wurtzite GaN, (Be_{Ga} + Be_{i}) complex, charge +1, atom: Be with 4 N at 1.67 to 1.86 Å, 1 Be at 1.90 Å and 3 Ga at 2.31 to 2.41 Å, part of the defect / r2SCAN ΔSCF (remark: such values missed their lab check, which had only other elements) / Be 1s BE shift referenced to the beryllium-on-gallium defect with charge -1: 1.82 eV
hexagonal BN, (Be_{B} + N_{B}) complex, at the measured lattice, charge -1, atom: Be with 3 N at 1.54 to 1.56 Å, part of the defect / r2SCAN ΔSCF (remark: such values missed their lab check, which had only other elements) / Be 1s BE shift referenced to the beryllium-on-boron defect with charge -1: 0.21 eV
zinc-blende AlAs (space group F-43m), Be on Al's site next to a vacancy of As, charge 0, atom: Be with 3 As at 2.21 to 2.22 Å, part of the defect / HSE06 ΔSCF on r2SCAN geometries (remark: such values missed their lab check, which had only other elements; one k-point can split like atoms by about 0.3 eV) / Be 1s BE shift referenced to the beryllium-on-aluminum defect with charge -1: 0.85 eV
C (space group Fd-3m), Be on C's site next to Sn on C's site, charge 0, atom: Be with 6 C at 1.66 to 1.89 Å and 1 Sn at 2.06 Å, part of the defect / PBEsol ΔSCF on r2SCAN geometries (remark: such values missed their lab check, which had only other elements; one k-point can split like atoms by about 0.3 eV) / Be 1s BE shift referenced to the beryllium-on-carbon defect with charge -2: 6.83 eV